DFT results

Q: What does r²SCAN+rVV10 give for the etch step (*CH2)SiF2(CH3) + HF(g) → *CH3 + SiF3(CH3)(g) (HF breaking the last Si-C back bond) on α-cristobalite SiO2(101) surface with 4.9 single silanols/nm² (1.63 nm² surface cell)?
A: The Si-F distance at the transition state (a bond that the reaction forms) is 1.84 Å, the C-H distance at the transition state (a bond that the reaction forms) is 1.31 Å, the fluorine–hydrogen separation in the transition state for the bond that breaks is 1.24 Å, the silicon–carbon separation in the transition state for the bond that breaks is 2.06 Å and the ν_imag(TS) (lower bound) is 795 cm^-1.